DFT results

According to PBEsol, CoIrPd₂Sc₄ (R3̄m) has a volume of 16.4 Å³ per atom. According to r²SCAN+rVV10, C6H12N2Te4 (P-1) has an onset of strong absorption (10 per μm) of 1.891 eV, a reflectance at 589 nm of 25.65 %, a refractive index at 589 nm of 2.914, an extinction coefficient at 589 nm of 0.598, a refractive index at 193 nm of 1.682 and an extinction coefficient at 193 nm of 1.422. According to PBEsol, HfTa2Si2 (P4/mbm) has a volume of 16.0 Å³ per atom. At the PBEsol level, Cs₂PbTe₂ (Ibam) shows a volume of 49.1 Å³ per atom. At the LAK level, N₃Nb₂Ta (I4/mmm) (remark: doubtful: it includes the strain energy of another functional's geometry) shows an energy of formation of -0.96 eV per atom. According to r²SCAN+D3(BJ), C₁₆H₆S₆ (C2/c) (P = 1.5 GPa) has a longest distance from S to its first shell of neighbours of 1.744 Å and a change in volume of -7.894 %. At the SOGGA11 level, La₃N₂Sn (I4/mmm) (with the lattice vectors of La₃SnO₂) shows a density of states within about 0.2 eV of the Fermi level of 0.643 states/eV per atom. At the PBEsol level, Cs₂F₄HfI₂ (I4/mmm) (remark: without LO-TO splitting) shows a top optical phonon of 591 cm⁻¹. At the MACE-MPA-0+D3(BJ) (machine-learned potential) level, Hf₃PtS₇Se (P3m1) shows an energy of formation of -1.34 eV per atom. At the r2SCAN level, C₃Hf₂NV₂ (R3̄m) shows a density of states within about 0.2 eV of the Fermi level of 0.310 states/eV per atom, a shear modulus (Hill average) of 188.4 GPa, a Young's modulus (Hill average) of 459.2 GPa, an elastic constant C11 of 508.7 GPa, an elastic constant C12 of 137.3 GPa and an elastic constant C13 of 164.8 GPa. At the MACE-MPA-0 (machine-learned potential) level, Co₈Nb₂TaW (P3m1) shows a volume of 12.6 Å³ per atom. According to SevenNet-0 (machine-learned potential), C₂CuNa (P4/mmm) has a bulk modulus of 48 GPa. According to rVV10, Ge₂Pd₂U (I4/mmm) (remark: not the ground state) has an energy of formation of -0.43 eV per atom. According to PBEsol, BiLi₉Sb₂ (Immm) (biaxially strained by +1.5% in the (001) plane, cell otherwise fixed) has a lowest optical phonon at the zone centre (negative if imaginary) of 37.61 cm⁻¹. According to HSE06, Cu₄TiYZr₆ (I4mm) has a calculated band gap of 0.00 eV. At the PBEsol+DMFT level, Mn₃Pt₅ (P2/m) (+1% (001) biaxial strain) shows a largest lasting moment of a d shell in the paramagnet of 3.872 μB and a largest instantaneous moment of a d shell of 3.988 μB. According to r2SCAN, GeLaNi₄ (Cmmm) has a density of states within about 0.2 eV of the Fermi level of 0.627 states/eV per atom. At the HSE06+D3(BJ) level, Hf₂SnTe₆ (C2/m) shows a density of states within about 0.2 eV of the Fermi level of 0.255 states/eV per atom. At the BEEF-vdW level, Fe₂MnNi₅Pt₂ (P4/mmm) shows a net moment of 1.22 μB per atom. According to r²SCAN+rVV10, CdPb₃Se₄ (R3̄m) (remark: doubtful) has a mean electron mass of 0.16 electron masses. According to HISS, YZnAl (P63/mmc) (on the lattice of YZnSn) has a density of states within about 0.4 eV of the Fermi level of 0.471 states/eV per atom. According to MACE-MPA-0 (machine-learned potential), Ba₂RuS₆Sr (I4/m) has an elastic constant C44 of 17.05 GPa and a Poisson's ratio (Hill average) of 0.421. According to LDA, Al₂PtRh (P4/mmm) has an energy of formation of -1.02 eV per atom. According to LAK, OSSb (I4/mmm) has a volume of 18.2 Å³ per atom. At the HSE03 level, Co₂O₃Sr (Cmmm) (+1.12% [001]/[010] shear strain) (remark: doubtful) shows a largest spin moment on one atom of 1.711 μB. According to optB86b-vdW, krypton (P6₃/mmc) has a calculated smallest direct gap of 7.181 eV. In experiments on Kr (solid, Fm-3m), the band gap is 11.7 eV. At the PBEsol level, PuSi₃ (P4/mmm) shows a bulk modulus of 116 GPa. At the vdW-DF3-opt1 level, CaSrTe₄ (P4/nbm) shows an energy of formation of -1.15 eV per atom. At the OFR2 level, AsIn₂P₅Sb₂ (I4̄m2) shows a volume of 24.0 Å³ per atom. According to MEAM (force field), AlPt₈ (I4/mmm) (-2% uniaxial strain parallel to [001]) has an energy relative to the unstrained cell of 2.725 meV/atom and a uniaxial stress, positive in tension of -2.851 GPa. According to MACE-MPA-0 (machine-learned potential), vanadium digermanide (P6₂22) has an energy of formation of -0.16 eV per atom. According to r2SCAN, Rh₂RuTi₃ (P4/mmm) has an energy of formation of -0.81 eV per atom.